DFT results

- Nb2Si3C5 (space group R3m, #160): PBE (remark: doubtful: it includes the strain energy of another functional's geometry) heat of formation 0.06 eV/atom
- corundum-type In2O3: PBE heat of formation -1.48 eV/atom; vs expt.: formation enthalpy = -925.92 kJ/mol (α, 298 K)
- GeSi3 (space group P2/m, #10): PBE heat of formation 0.02 eV/atom
- tungstenite (WS2) (space group P6_3/mmc, #194), freestanding sheet, 1L: PET-OMAD-S (machine-learned potential) (remark: doubtful: it includes the strain energy of another functional's geometry) heat of formation -0.90 eV/atom
- Ga5In3Se8 (space group Cm, #8): PBE+D3 (remark: doubtful: it includes the strain energy of another functional's geometry) heat of formation -0.59 eV/atom
- TlAuI4 (space group P2_1/c, #14): rev-vdW-DF2 heat of formation -0.51 eV/atom
- Pd5ScI2 (space group I4/mmm, #139), freestanding sheet, 1L: PBE+D3(BJ) heat of formation -0.54 eV/atom
- portlandite (CaH2O2), freestanding sheet, 1L: MACE-MPA-0+D3(BJ) (machine-learned potential) heat of formation -2.05 eV/atom
- Al4CdZnO8 (space group Amm2, #38): SevenNet-0 (machine-learned potential) heat of formation -2.43 eV/atom
- Al4YN5 (space group C2/m, #12): PBEsol heat of formation -1.34 eV/atom
- Hg4SeTe2S (space group Pm, #6): PBEsol heat of formation -0.15 eV/atom
- CoMoSi (space group Pnma, #62): PET-OMat-S (machine-learned potential) heat of formation -0.50 eV/atom
- Sn2ZrHfS8 (space group Pm, #6), freestanding sheet, 1L: r2SCAN+D3(BJ) heat of formation -1.13 eV/atom
- Cd2SSe (space group R3m, #160): LDA heat of formation -0.59 eV/atom
- Ba2ZnBiSb (space group Ima2): PBE heat of formation -0.81 eV/atom
- L12 Sn3La: PBE+D3(BJ) (remark: doubtful: it includes the strain energy of another functional's geometry) heat of formation -0.66 eV/atom; vs expt.: formation enthalpy = -60.6 kcal/mol (AuCu3 type)